Compound & Space group & System & Method & Remark & Mean transverse normal strain [%] \\
\hline
SiO2 & P6222 & -0.75% uniaxial strain along [1-100] & DFT (PBEsol) & - & 0.242 \\
Ti$_2$Ag & I4/mmm, No. 139 & -1.5% [110] uniaxial strain & DFT-LDA & - & 0.614 \\
K2PdC2 & P-3m1 & +1.2% uniaxial strain along [0001] & DFT (PBE) & - & -0.246 \\
InGaZnO$_4$ & R3m, No. 160 & -1% [11$\bar{2}$0] uniaxial strain & DFT (PBEsol) & - & 0.349 \\
Ge$_2$PbC$_3$ & P3m1, No. 156 & -2.25% [0001] uniaxial strain & r2SCAN meta-GGA & - & 0.358 \\
Ga$_3$AlIn$_2$N$_6$ & P31m, No. 157 & +3% [1$\bar{1}$00] uniaxial strain & r2SCAN meta-GGA & - & -0.813 \\
CuHfN$_2$ & P3m1, No. 156 & -3% [0001] uniaxial strain & DFT (PBE) & - & 0.728 \\
h-BN & P63/mmc & -1.6% uniaxial strain along [1-100] & rev-vdW-DF2 & - & 0.140 \\
BaMnSb2 & I4/mmm & -1.5% uniaxial strain along [110] & DFT (PBE) & - & 0.392 \\
Fe$_6$PtNi & P4/mmm, No. 123 & -0.75% [110] uniaxial strain & DFT (PBEsol) & - & 0.308 \\
GaAlN$_2$ & P3m1, No. 156 & -1% [0001] uniaxial strain & DFT (PBEsol) & - & 0.208 \\
WSSe & P-3m1 & -1% uniaxial strain along [11-20] & PBE+D3(BJ) & - & 0.163 \\
Nb2Mo2SSe7 & P3m1 & -1.6% uniaxial strain along [1-100] & PBE+D3(BJ) & - & 0.333 \\
Mn2FeCo & P4/mmm & +1% uniaxial strain along [001] & DFT (PBEsol) & - & -0.387 \\
Sr2HfTiO6 & P4/mmm & +2.4% uniaxial strain along [001] & DFT (PBEsol) & - & -0.450 \\
PtZnAl$_4$ & I422, No. 97 & -0.8% [001] uniaxial strain & DFT-LDA & - & 0.214 \\
Li$_2$BaTa$_2$O$_7$ & I4/mmm, No. 139 & +1.5% [110] uniaxial strain & r2SCAN meta-GGA & - & -0.580 \\
HfZrO$_4$ & P$\bar{4}$m2, No. 115 & +3% [001] uniaxial strain & DFT (PBE) & - & -0.267 \\
Mn2AuZn & P4/mmm & -2.25% uniaxial strain along [001] & DFT (PBE) & - & 1.011 \\
MoN & P6$_3$/mmc, No. 194 & +0.8% [0001] uniaxial strain & DFT (PBEsol) & - & -0.188 \\
RbKCl$_2$ & P4/mmm, No. 123 & -1.6% [001] uniaxial strain & DFT (PBE) & - & 0.176 \\
CoGa3 & P42/mnm & -1% uniaxial strain along [001] & DFT (PBEsol) & - & 0.267 \\
HfNbO4 & P-4m2 & -3.6% uniaxial strain along [110] & DFT (PBE) & - & 1.153 \\
La$_3$Ti$_2$N$_3$O$_4$ & I$\bar{4}$m2, No. 119 & -0.5% [001] uniaxial strain & DFT (PBEsol) & - & 0.151 \\
Ba2RuNbO6 & P4/mmm & +3% uniaxial strain along [110] & r2SCAN meta-GGA & - & -0.757 \\
YInN$_2$ & P4/mmm, No. 123 & -1% [110] uniaxial strain & DFT (PBE) & - & 0.265 \\
TiNbAlC & P-3m1 & +1.2% uniaxial strain along [1-100] & DFT-LDA & - & -0.260 \\
BaSrHgAs$_2$ & P3m1, No. 156 & +3% [1$\bar{1}$00] uniaxial strain & DFT (PBEsol) & - & -1.116 \\
Li$_2$MnN$_2$ & P$\bar{3}$m1, No. 164 & +1.5% [1$\bar{1}$00] uniaxial strain & r2SCAN meta-GGA & - & -0.386 \\
Se & P3$_1$21, No. 152 & +2% [0001] uniaxial strain & PBE+D3(BJ) & - & -1.114 \\
Co$_4$GeSi$_3$ & R3, No. 146 & +1% [1$\bar{1}$00] uniaxial strain & DFT (PBE) & - & -0.275 \\
RuCuAl$_4$ & P2$_1$/m, No. 11 & +1.5% [001] uniaxial strain & DFT (PBEsol) & doubtful & -0.409 \\